r²SCAN+rVV10 gives the reaction Ru(C5H5)* + H2 → RuH(C5H5)* + H* (with that H on an atom that held the fragment) on amorphous SiO2 with 4.1 OH per nm², carrying the product of O-H* + RuCp2 → O-Ru(C5H5)* + CpH (1.45 nm² cell) (remark: one patch of a glass that a learned potential made; the precursor's own reaction is doubtful; the slab has a lower form) a net Bader charge of the reacting O atom at the TS of -1.48 e and a net Bader charge of the reacting Ru atom at the TS of 0.73 e.